{"formula": "wurtzite AlN", "sg": "P63mc", "case": "Ti on Al's site next to Zn on Al's site, charge -1, spin 1/2, about Cs symmetry, nucleus: N with 2 Al at 1.84 Å, 1 Ti at 1.90 Å and 1 Zn at 2.05 Å, 1.9 Å from the atom with the most spin", "xc": "r2SCAN on HSE06 geometries", "remark": "in a test radical the isotropic part was over 25% off the all-electron value", "isotropic ¹⁴N hyperfine coupling a [MHz]": -3.90, "axial ¹⁴N hyperfine coupling b (A∥ = a + 2b) [MHz]": -0.45}
{"formula": "cubic BN", "case": "manganese substitutional on boron, charge 0, spin 2, about D2d symmetry, nucleus: N with 4 B at 1.56 to 1.58 Å, 3.01 Å from the atom with the most spin, mean of 12 alike", "xc": "r2SCAN on HSE06 geometries", "remark": "the ground state is unsure; in a test radical the isotropic part was over 25% off the all-electron value", "isotropic ¹⁴N hyperfine coupling a [MHz]": 0.24, "axial ¹⁴N hyperfine coupling b (A∥ = a + 2b) [MHz]": 0.22}
{"formula": "GaN", "case": "calcium–lithium defect pair (Ca_Ga–Liᵢ), charge +1, spin 1/2, about Cs symmetry, nucleus: N with 3 Ga at 1.96 to 2.00 Å and 1 Ca at 2.17 Å, with the most spin", "xc": "DD-PBE0 on HSE06 geometries", "isotropic ¹⁴N hyperfine coupling a [MHz]": 30.0, "axial ¹⁴N hyperfine coupling b (A∥ = a + 2b) [MHz]": 34.7, "quadrupole coupling eQVzz/h of ¹⁴N [MHz]": 3.43, "net spin on the atom (in its Voronoi cell) [electrons]": 0.722}